DFT results

Q: What does r2SCAN ΔSCF on r2SCAN+rVV10 geometries give for a surface Al atom (bonded to 3 O, and to N of the adsorbate; 0.3 Å above the adsorbate-free surface's top heavy atom; one of 2 alike) beside reacted Ta(NMe2)5 (split into C8H24N4Ta (on Al and O) and C2H6N (on Al)) on clean α-Al2O3(0001) slab (adsorbed at an areal density of 0.73/nm²) (remark: its lab check passed, but had no case like this; its calibration, in a metal, may not carry over; other products may be lower)?
A: The EB(Al 2p3/2) (adsorbate-free surface E_vac = 0, calibrated to one experimental line) is 77.97 eV.